A sheet of TaMoSe4 in C2/m (1 layer) was studied in PBE+D3(BJ), where its DOS within ~0.2 eV of EF equals 0.594 states/eV per atom.
Sb substituting for Ge in SnSiGe2 in I-42d (1 in 16) was studied in DFT (r2SCAN) (remark: doubtful), where its substitutional energy equals 0.9 eV.